Within HSE06 on r2SCAN geometries, an O atom (bonded to 3 In and 1 Ga; 2.42 Å from the defect) at interstitial H (charge -1; as H on metal; nearest metals In at 1.7 Å, Ga at 2.4 Å, In at 2.6 Å, In at 3.1 Å and In at 3.2 Å) in amorphous InGaZnO4 (remark: such values missed their lab check; a learned potential made the glass; usually not the lowest form at this charge; the sign means little, as η is near 1) is found to have a ¹⁷O C_Q of 3.14 MHz.